Computed values

[r²SCAN+rVV10] hydroxylated α-phase Al2O3(0001) at 5.1 terminal plus 5.1 bridging OH per nm², reaction O-H* + InMe3 → O-InMe2* + CH4 (first ligand exchange), A_cell = 1.37 nm² (remark: charges from the smooth valence density): Bader charge of the reacting In atom at the transition state = 1.29 e, Bader charge of the reacting C atom at the transition state = -0.48 e